Calculated properties

NbWCN in Pmm2, neutral C-on-N antisite defect, 32-atom supercell, referenced to the pure elements / MACE-MPA-0 (machine-learned potential) / formation energy E<sub>f</sub>: 1.1 eV